DFT results

| Formula | Functional | Remark | Formation energy taking CH₄(g), H₂O(g) and H₂(g) as reference states [eV] |
|---|---|---|---|
| CH₂C(O)CHC(CH)O on Ru(0001) | optB88-vdW//rev-vdW-DF2 | the same calculation in rev-vdW-DF2 missed its lab check | 4.74 |
| CH₂CH(O)CHCH on Mo(110) | r2SCAN+rVV10//rev-vdW-DF2 | the same calculation in rev-vdW-DF2 missed its lab check | 2.29 |